Q: What does r2SCAN+rVV10 give for the reaction Mo(PhEt)(PhEt·H)* + H2 → MoH(PhEt)(PhEt·H)* + H* (with that H on an atom that held the fragment) on amorphous SiO2 with 4.1 OH per nm², carrying the product of O-H* + Mo(PhEt)2 → O-Mo(PhEt)(PhEt·H)* (1.45 nm² surface unit cell) (remark: a product has no bond to the surface, and might desorb; a structure isn't fully relaxed; one patch of a glass that a learned potential made; other bonds change too; the precursor's own reaction is doubtful; the slab has a lower form)?
A: The d_H-O (new bond, product state) is 1.01 Å and the d_Mo-H (new bond, product state) is 1.73 Å.

Q: What does r2SCAN+rVV10 give for the reaction RuO3(OH)* + H2 → RuHO2(OH)2* on Cu2O(100) with 5.6 bridging OH per nm² (a model of copper's native oxide), carrying the product of O-H* + RuO4 → O-RuO3(OH)* (1.43 nm² surface unit cell) (remark: its electronic state is in doubt; the precursor's own reaction is doubtful)?
A: The d_H-O (new bond, product state) is 0.96 Å and the d_Ru-H (new bond, product state) is 1.60 Å.

Task: estimate the r2SCAN+rVV10 result for the reaction MoO2Br* + H2 → MoHOBr(OH)* on surface product of MoO<sub>2</sub>Br<sub>2</sub> + N-H* → N-MoO<sub>2</sub>Br* + HBr on a-Si<sub>3</sub>N<sub>4</sub> with 4.3 NH<sub>2</sub> and 4.3 NH sites per square nanometer (1.16 nm² surface unit cell) (remark: its edge-sharing tetrahedra may be unusually reactive; one patch of a glass that a learned potential made; the precursor's own reaction is doubtful; the slab has a lower form).
Answer: d_H-O (new bond, product state) 0.96 Å and d_Mo-H (new bond, product state) 1.67 Å

Q: What does r2SCAN+rVV10 give for the reaction PhPO3H2 → C6H6O3P* + H* (by O-H scission; PhPO3H2 = phenylphosphonic acid) on OH-terminated amorphous HfO<sub>2</sub> (6.7 OH nm⁻²) (1.19 nm² surface unit cell) (remark: one patch of a glass that a learned potential made)?
A: The d_H-O (new bond, product state) is 0.98 Å and the d_O-Hf (new bond, product state) is 2.14 Å.

Q: What does r2SCAN+rVV10 give for the reaction O-H* + butanal → O-(butanal·H)* on OH-terminated amorphous TiO<sub>2</sub> (4.1 OH nm⁻²) (1.46 nm² surface unit cell) (remark: one patch of a glass that a learned potential made)?
A: The d_H-O (new bond, product state) is 0.97 Å and the d_C-O (new bond, product state) is 1.42 Å.

Task: estimate the r2SCAN+rVV10 result for the reaction Ru(PhEt)(Et-chd) → C16H21Ru* + H* (by C-H scission; Ru(PhEt)(Et-chd) = (1-ethyl-1,4-cyclohexadiene)(ethylbenzene)ruthenium) on W native oxide, modeled as a-WO<sub>3</sub> with 4.1 OH/nm² (1.46 nm² surface unit cell) (remark: one patch of a glass that a learned potential made; the path runs on past a lower product).
Answer: d_H-O (new bond, product state) 1.00 Å and d_C-W (new bond, product state) 2.22 Å

Q: What does r2SCAN+rVV10 give for the reaction aniline → C6H6N* + H* (by C-H scission, with the H going to the surface's O) on Mo(110) with a (2×1) array of threefold-coordinated O adatoms at a coverage of 0.5 ML (1.12 nm² surface unit cell)?
A: The d_H-O (new bond, product state) is 0.97 Å.

Q: What does r2SCAN+rVV10 give for the reaction MoO2Cl* + H2 → MoHOCl(OH)* on amorphous MoO3 with 4.1 OH per nm² (a model of molybdenum's native oxide), carrying the product of O-H* + MoO2Cl2 → O-MoO2Cl* + HCl (1.46 nm² surface unit cell) (remark: one patch of a glass that a learned potential made; the precursor's own reaction is doubtful)?
A: The d_H-O (new bond, product state) is 0.97 Å and the d_Mo-H (new bond, product state) is 1.70 Å.